DFT results

atomic H on Cp-precovered Ru(10-15) (2.4 Cp/nm²), 1.69 nm² cell | RPBE//rev-vdW-DF2 (remark: the same calculation in rev-vdW-DF2 missed its lab check on clean surfaces; the search may have missed a lower arrangement of the layer) | E_f [reference species: H2(g)] -0.40 eV
N-doped 4H-SiC (P6₃mc, 1.3×10²¹ cm⁻³, 2.78% of C sites substituted), periodic array of neutral dopants, site beside 4 Si (hexagonal), at the undoped r2SCAN lattice, site symmetry 3m, no spin-orbit coupling | LAK on r2SCAN geometries (remark: the same calculation in HSE06 missed its lab check; another form is close in energy, and other methods may prefer it) | calculated change in the gap between the host-like VBM and CBM on doping -0.003 eV